Computed values

LDA predicts that the (010) surface plane of Zr3CN2 (Immm) (4.6 Å slab) has a near-Fermi-level density of states (DOS, window half-width ≈ 0.2 eV) of 0.402 states/eV per atom.
GGA-PBEsol gives TiNbO4 (I-4m2) a near-Fermi-level density of states (DOS, window half-width ≈ 0.2 eV) of 0.584 states/eV per atom, a spin polarization near E_F of 53.68 % and a maximum local spin moment of 0.297 Bohr magnetons.
GGA-PBE gives a nanosheet of tetragonal iron telluride (P4/nmm) (layer number N = 1) (remark: doubtful) a near-Fermi-level density of states (DOS, window half-width ≈ 0.2 eV) of 0.520 states/eV per atom and a spin polarization near E_F of -5.83 %.
GGA-PBE predicts that the (010) surface plane of PdAuSn8 (C222) (5.8 Å slab) (remark: doubtful) has a near-Fermi-level density of states (DOS, window half-width ≈ 0.2 eV) of 0.200 states/eV per atom.